{"formula": "α-gallium oxide", "case": "Se_O center", "xc": "DD-RSH-CAM", "remark": "an unsure finite-size correction; the host's gap may be too wide", "ε(5+/6+) − Ev [eV]": 1.90, "Ec − ε(5+/6+) [eV]": 4.00}
{"formula": "ZnTe (zinc telluride)", "case": "V_Zn center, total magnetic moment 0 μB for q = 0 and 1 μB for q = -1", "xc": "HSE06", "remark": "the spin is unsure", "ε(-/0) − Ev [eV]": 0.29, "Ec − ε(-/0) [eV]": 1.96}
{"formula": "alpha-Al2O3", "sg": "R-3c", "case": "W on Al's site, net spin 1 μB at charge +2 and 2 μB at charge +1", "xc": "r²SCAN", "remark": "a lower state was found; such barriers missed their lab check, and real ones can be far lower", "Marcus-theory energy barrier to hole capture, initial charge +1 [eV]": 0.39}
{"formula": "gas-phase ligand-exchange reaction Ga(CH₃)F₂ + Al(CH₃)₃ → Ga(CH₃)₂F + Al(CH₃)₂F", "xc": "ωB97X-D3(BJ)", "ΔS_rxn at 298 K and 1 bar [J/(mol K)]": 11.7, "zero-point vibrational energy contribution to the heat of reaction [kJ/mol]": 2.1}
{"formula": "m-HfO₂(001)/a-SiO₂ heterostructure", "case": "added F atom (bonded to 1 Si at 1.57 Å; 1.5 Å into the amorphous SiO2 from the interface) at an O vacancy with added 2 F (charge 0; 0.1 Å into the amorphous SiO2 from the interface) in a stack", "xc": "r2SCAN ΔSCF on HSE06 geometries", "remark": "atoms' shifts narrowly missed their lab check; one small model of the interface; atoms move off their sites", "core-level F 1s binding energy (from the valence band maximum of monoclinic HfO2, calibrated to one measured line) [eV]": 684.05}
{"formula": "H/Ge(111) at a coverage of one H on every top-layer Ge atom", "case": "etch step (*Ge)Si(OH)3 + H2O(g) → *GeH + Si(OH)4(g) (H2O breaking the last Si-Ge back bond), computational cell spanning 1.25 nm² in the surface plane", "xc": "r2SCAN+rVV10", "remark": "its k-points omit Γ, so the gap may be too wide", "slab valence band maximum (VBM) including surface states, relative to vacuum, before reaction [eV]": -4.57, "LUMO level of the slab before the etch step (E_vac = 0) [eV]": -3.09, "highest occupied energy level of the slab relative to vacuum after the reaction step and removal of any gaseous product [eV]": -4.69}
{"formula": "α-quartz SiO₂(0001) originally carrying 9.7 geminal silanols per square nanometre, with Cl in place of OH at 0.7 per square nanometre", "case": "recoil ejection of SiCl(OH) from the surface, 21.83 eV of recoil energy imparted along the outward normal to the entire SiCl(OH) moiety, attached via 2 Si–O bonds with its Si lying 1.60 Å beneath the topmost atom, 1.44 nm² simulation cell, 0 K, single run", "xc": "r2SCAN molecular dynamics", "ΔE_pot(t = 7.49 fs) [eV]": 2.43, "ΔE_pot(t = 15.15 fs) [eV]": 5.42, "ΔE_pot(t = 24.83 fs) [eV]": 8.62, "ΔE_pot(t = 35.63 fs) [eV]": 11.32, "ΔE_pot(t = 50.92 fs) [eV]": 13.90, "ΔE_pot(t = 68.92 fs) [eV]": 15.33}
{"formula": "amorphous 3:1:1 indium-gallium-zinc oxide", "case": "In atom (bonded to 6 O; to 5 O without the defect; 3.62 Å from the defect) at interstitial H (charge -1; as a hydroxyl; nearest metals Zn at 2.5 Å, In at 2.6 Å, In at 2.6 Å, Ga at 2.6 Å and In at 2.9 Å)", "xc": "r²SCAN", "remark": "not checked against measurements; a learned potential made the glass; metals trap two of the electrons, and in HSE06 such forms are almost never as stable as charge +1; includes a lasting rearrangement of the glass; without the cell's charged background, about 0.2 eV higher per unit of positive charge; with the core hole its sign may differ", "initial-state In 1s binding energy relative to the average for indium in the defect-free film [eV]": 0.48, "initial-state contribution to the In 1s binding energy shift, referenced to the same atom with no defect present [eV]": 0.02}
{"formula": "amorphous 1:1:4 indium-gallium-zinc oxide", "case": "Ga atom (with a share of the trapped electrons; neighbours O at 1.88, 1.90 and 1.92 Å; nearest metal In at 2.58 Å; 1.55 Å from the defect) at an O vacancy with one H 4.2 Å away (charge -1; as H on metal; the missing O was bonded to 1 In and 3 Zn; the metals nearest to the vacant site are Ga at 1.5 Å, In at 1.8 Å, Zn at 2.5 Å, Zn at 2.6 Å and Zn at 3.3 Å)", "xc": "LAK ΔSCF on r2SCAN geometries", "remark": "not checked against measurements; a learned potential made the glass; metals trap two of the electrons, and in HSE06 such forms are almost never as stable as charge +1; without the cell's charged background, about 0.2 eV higher per unit of positive charge", "ΔBE(Ga 2p) relative to the Ga mean in the defect-free film [eV]": -0.32}
{"formula": "bixbyite In2O3", "sg": "Ia-3", "case": "Na on In's site, charge 0, C2 symmetry, atom: the defect's O, with 1 O, 1 Na and 2 In as neighbours", "xc": "r²SCAN", "largest principal self-force constant with all other atoms frozen [eV/Å²]": 21.0, "second-largest eigenvalue of the single-atom Hessian (all other atoms frozen) [eV/Å²]": 7.03, "smallest eigenvalue of the on-site force-constant matrix with all other atoms held fixed [eV/Å²]": 7.00}
{"formula": "the aqueous conversion of [WF(OH)4(H2O)]⁻ (octahedral, triplet) to [WF(OH)4]⁻ (trigonal bipyramidal, triplet)", "case": "balanced by liquid water", "xc": "PBE0-D3(BJ)/SMD//B3LYP-D4 with no outer waters", "remark": "not checked against measurements", "Gibbs energy change under standard-state conditions at 25 °C [kJ/mol]": -7.3}
{"formula": "hydroxylated m-ZrO₂(1̄11) at a bridging OH coverage of 4.5 nm⁻²", "case": "surface O atom (bonded to 3 Zr, and to Ti of the adsorbate; 0.8 Å below the adsorbate-free surface's top heavy atom) beside the adsorbed product of the step O-H* + TiCl4 → O-TiCl3* + HCl, adsorption density 0.75 nm⁻²", "xc": "r2SCAN on r2SCAN+rVV10 geometries", "remark": "the product may have lower forms", "O Bader charge (ground state) [e]": -1.33, "final-state Bader charge of O, including the core-hole charge [e]": -0.84}